MgO, V_Mg-Li_Mg associate, charge -1, spin 1, about C2v symmetry, nucleus: Li with 6 O at 2.08 to 2.24 Å, part of the defect, 2.22 Å from the atom with the most spin
functional: HSE06
⁷Li Fermi contact coupling A_iso: -1.28 MHz
dipolar HFCC A_dip of ⁷Li (A∥ = A_iso + 2A_dip): -1.09 MHz
CQ(⁷Li): 0.03 MHz
N↑ − N↓ in the atom's Voronoi cell: -0.006 electrons
p-orbital spin population in the atom's PAW sphere: -0.001 electrons